Computed values

We ran r2SCAN+rVV10 on a surface Ti atom (bonded to H and 8 Si, and to B of the adsorbate; level with the adsorbate-free surface's top heavy atom) beside reacted B2H6 (rearranged) on clean C54-TiSi2(001) (coverage 0.64 per nm²) (remark: the thin slab distorts; the surface is metastable, as it has a lower form; other products may be lower) and found that its bond length Ti-H is 2.08 Å, its shortest bond length Ti-Si is 2.59 Å, its longest bond length Ti-Si is 2.83 Å and its bond length Ti-B (to the adsorbate) is 2.71 Å.